Mo₃CrC₃ [P6₃/mmc] by r2SCAN => magnetic moment per atom 0.2 μ_B/atom
InMo(BO3)2 [C2/c] by r2SCAN => bulk modulus B 185 GPa
V₂B₂O₅ [Pna2₁] by r²SCAN+U => magnetic moment per atom 0.0 μ_B/atom
MgRu₂O₅ [P1̄] by r2SCAN => magnetic moment per atom 0.0 μ_B/atom
MnFe₂IrO₆ [C2/m] by r²SCAN+U => V/N 11 Å³/atom
Zn₂ZrS₄ [Cm] by r²SCAN+rVV10 => V/N 21 Å³/atom
ZrNbFe2Co2Ga2 [P-4m2], (211) surface by r²SCAN+rVV10 => γ_surf 2.6 J/m²
YB4 [P4/mbm] by r2SCAN => ΔHf -0.7 eV per atom; vs experiment: formation enthalpy -261.7 kJ/mol, or -0.5425 eV/atom (UB4 type, 298 K, reaction calorimetry with Pt)
Bi₂SiS₅ [P1̄] by HSE06+D3 => magnetic moment per atom 0.0 μ_B/atom
NiMoO₃ [R3c] by r²SCAN+U (remark: not an altermagnet) => current spin polarization along the optimal direction 0.00 %, maximum altermagnetic spin splitting 0.00 eV, mean altermagnetic spin-splitting energy ⟨ΔE⟩ 0.000 eV
ordered LiHg₀.₅Zn₀.₅I₂ [I4̄2m] by derived from G0W0@HSE06 => G₀W₀ quasiparticle gap opening relative to HSE06 1.22 eV
Na₇AgPd₄Te₈ [Pmn2₁] by r2SCAN => V/N 27 Å³/atom
La₂AlCr₂N₅ [Cmmm] by r2SCAN => V/N 14 Å³/atom
Ti₄GaN₂ [Cmcm] by r2SCAN => bulk modulus B 195 GPa
Ba₃MoOSe₄ [Cm] by r2SCAN => magnetic moment per atom 0.0 μ_B/atom
Mn2FeCo [F-43m] by r2SCAN => ΔHf 0.0 eV per atom